Compound  Symmetry  System  Method  Remark  Result  expt.
Ti₃Nb₂Zn intermetallic  Cmmm  -  WC  -  DOS within ~0.2 eV of EF 1.333 states/eV per atom  -
GeBi₂Se₄  R3m  -  DFT-r2SCAN  -  directionally averaged hole effective mass (harmonic mean) 0.384 m₀  -
Ba₂PbGeO₆  P2₁  -  DFT-PBEsol  -  average Pb-site bond length (5 nearest neighbors) 2.157 Å  -
BaBiPO₆  P312  -  DFT-PBEsol  -  conduction-band effective mass 0.47 m₀  -
ordered MgMnSi₀.₇₅Ge₀.₂₅  I4mm  uniaxially strained by +1.5% along [110]  TM  not the ground state; doubtful: the cell isn't fully relaxed  calculated band gap Eg 0.00 eV  -
ordered NaMg₀.₅Zn₀.₅As  P4̄m2  -  DFT-r2SCAN  -  isotropic average of the lattice thermal conductivity tensor at room temperature 2.465 W m-1 K-1; lattice thermal conductivity κ⊥ (normal to c) at room temperature 2.876 W m-1 K-1; lattice thermal conductivity κL along c at room temperature 1.642 W m-1 K-1; mean phonon thermal conductivity κph at room temperature, excluding phonon-isotope scattering 2.480 W m-1 K-1  -
Sn₅SiP₆  Cm  -  rVV10  -  bulk modulus B0 36 GPa  -
HgZn2Te3  Imm2  -  optB88-vdW  doubtful: the gap is so narrow that the bands may be inverted  directionally averaged hole effective mass (harmonic mean) 0.057 m₀  -
cesium vanadium bromide (CsVBr₆)  C2/m  -  DFT-PBEsol  doubtful: the gap is so narrow that the bands may be inverted  conduction-band effective mass 1.55 m₀  -
Na₂TaSBr₅  I4mm  -  DFT-r2SCAN  doubtful  conduction-band effective mass 1.11 m₀  -
Zr₂Al intermetallic  I4/mcm  uniaxially strained by +3% along [100]  MACE-MPA-0 (machine-learned potential)  -  cell volume per atom 21.0 Å^3/atom  -
vuorelainenite (MnV₂O₄)  -  -  DFT-PBEsol  not the ground state  total magnetic moment per atom 1.22 μ_B/atom  saturation moment per atom = 0.293 μB (spinel, 4 K)
ordered Zn₀.₂₅Cd₀.₇₅SbP  P1  -  SG4  -  cell volume per atom 24.3 Å^3/atom  -
BaCuGaSn₂ intermetallic  I4mm  -  WC  -  DOS within ~0.2 eV of EF 0.331 states/eV per atom  -
ordered Sr₀.₅Ca₀.₅O  R3̄m  (112̄0) biaxial strain, ε = -1.5%  PET-OMat-S (machine-learned potential)  -  isotropic average of the lattice thermal conductivity tensor at room temperature 7.654 W m-1 K-1; lattice thermal conductivity κ⊥ (normal to c) at room temperature 7.738 W m-1 K-1; lattice thermal conductivity κL along c at room temperature 7.486 W m-1 K-1; mean phonon thermal conductivity κph at room temperature, excluding phonon-isotope scattering 7.700 W m-1 K-1  -
ZnGeN₂  R3̄m  -  DFT-PBEsol  -  bulk modulus B0 215 GPa  -